crystal & symmetry & case & theory & remark & result \\
\hline
K2Y4Cu4Se9 & C2/m & neutral Cu vacancy (5-fold site), 38-atom cell, from the pure elements & PBEsol & doubtful: it relaxed to a cell whose proportions differ from the given one's by over 8% & defect formation energy 0.4 eV \\
rhombohedral RhCo$_{5}$Ni (11$\bar{2}$0) & R3m & 6.3 Å thick & r2SCAN & - & net moment 1.6 μB/atom \\
YGe & C2/c & - & PBEsol & - & density of states within about 0.4 eV of the Fermi level 0.604 states/eV per atom \\
V8Pt & I4/mmm & (101) surface, 11.4 Å film & optB88-vdW & - & density of states within about 0.2 eV of the Fermi level 1.116 states/eV per atom \\
cubic Ti$_{2}$MoAu (110) & Fm$\bar{3}$m & 8.9 Å thick & r2SCAN & - & mean distance to the nearest neighbour 2.661 Å; distance between the film's outermost nuclei 6.667 Å; shortest distance between two atoms 2.575 Å \\
monoclinic VOF$_{2}$ & Cc & iron at the vanadium position, 1 of 8 replaced & PBEsol & doubtful: the moment doesn't fit the electron count, so bands are partly filled on this k-mesh & calculated widest gap near the Fermi level 0.692 eV; calculated gap between filled and empty levels 0.000 eV \\
tetragonal Np (100) & P4/nmm & 11.4 Å thick & PBEsol & - & surface energy 2.2 J/m2 \\
rhombohedral Y$_{8}$GaTe$_{4}$S$_{3}$ & R$\bar{3}$m & selenium at the tellurium position (site 1 of 2), 1 of 8 replaced & r2SCAN & - & lattice constant a 8.215 Å; lattice constant c 20.91 Å; mean distance from the doped site to its 6 nearest neighbours 3.013 Å; change in volume per atom -1.266 % \\
tetragonal Ti$_{4}$IrRh & P4/mmm & - & HSE06 & - & density of states within about 0.2 eV of the Fermi level 0.306 states/eV per atom \\
cubic Y$_{2}$ZnAl & Fm$\bar{3}$m & neutral zinc antisite on the aluminum site, vs. pure elements, 32 atoms/cell & SG4 & doubtful: it includes the strain energy of another functional's geometry & defect formation energy 0.2 eV \\
CuSe2Cl & P21/c & sheet, 2 layers & r2SCAN+D3(BJ) & - & cleavage energy 0.3 J/m2 \\
tetragonal AcZnAsO (100) & P4/nmm & 8.3 Å thick & rSCAN & - & calculated smallest direct gap 1.410 eV \\
TiAl2 & Cmmm & Co substituting for Al (site 3 of 3), 1 in 24 & PBEsol & - & substitution energy 0.5 eV \\
tetragonal IrPtSn$_{4}$ (101) & P4/mmm & 11.1 Å thick & r2SCAN & - & mean distance to the nearest neighbour 2.738 Å; distance between the film's outermost nuclei 9.252 Å; shortest distance between two atoms 2.682 Å \\
monoclinic ordered Si$_{0.5}$Ge$_{0.5}$ (010) & P2$_{1}$/m & 7.8-Å-thick slab passivated with hydrogen & HSE06 & - & ionization energy 4.9 eV \\
ZrS & P4/nmm & (100) surface, 8.9 Å film & r2SCAN+SOC & - & density of states within about 0.2 eV of the Fermi level 0.623 states/eV per atom \\
In5AlN2As4 & P3m1 & neutral H interstitial, 36-atom cell, from the pure elements & PBEsol & - & defect formation energy -0.6 eV \\
Zr2TiPd3GeSi2 & Imm2 & - & SevenNet-l3i5 (machine-learned potential) & - & volume 19 Å³/atom \\
monoclinic Zr$_{4}$AsSe$_{3}$S$_{2}$ & C2/m & - & LDA & - & density of states within about 0.4 eV of the Fermi level 0.403 states/eV per atom \\
TaPd2 & Immm & (010) surface, 5.8 Å film & HSE06 & - & calculated band gap 0.0 eV \\
B20 PdAl (110) & - & 13.7 Å thick & v2-sregTM & - & work function 4.6 eV \\
BeHg6Te7 & R3 & Ga substituting for Hg (site 1 of 2), 1 in 12 & SevenNet-l3i5 (machine-learned potential) & - & substitution energy -0.3 eV \\
orthorhombic K$_{2}$TlCl$_{3}$ (001) & Immm & 20.0 Å thick & PBEsol & - & calculated smallest direct gap 3.753 eV \\
monoclinic MgLu$_{2}$TiO$_{6}$ & P2$_{1}$/c & neutral interstitial lithium atom, 40 atoms/cell & LDA & - & net spin moment of the cell 0.992 μB; largest spin moment on one atom 0.412 μB \\